Calculated properties

| Formula | Case | Theory | Remark | Binding energy of the reactant to the surface (negative if bound) [eV] | Reaction energy from separated reactants to product [eV] |
|---|---|---|---|---|---|
| α-cristobalite SiO2(101) with 4.9 NH2 per nm² | etch step (*O)2Si(OH)2 + H2O(g) → (*O)Si(OH)3 + *OH (H2O breaking the Si-O back bond; once the site has reacted with 1 H2O), 1.63 nm² cell | HSE06-D3(BJ)//r²SCAN+rVV10 with a CCSD(T) cluster correction | not checked against measurements; the surface is metastable, as it has a lower form | -0.47 | 0.16 |